First-principles data

Crystal  System  Functional  Remark  ¹³⁹La Fermi contact hyperfine coupling [MHz]  Anisotropic HF constant b of ¹³⁹La (defined by A∥ = a + 2b) [MHz]
A-type La2O3  v(O) center, charge -1, spin 1/2, on the O site with 6 La at a mean 2.73 Å, about C3v symmetry, nucleus: La with 7 O at 2.31 to 2.76 Å, 3.86 Å from the atom with the most spin, mean of 3 alike  DD-PBE0 on HSE06 geometries  hardly checked against measurements for such a metal; this charge is never the stable one; the defect's images may have set the spin's place; the orbital term is left out, and may be large; the isotropic part lacks core polarization  15.0  -0.30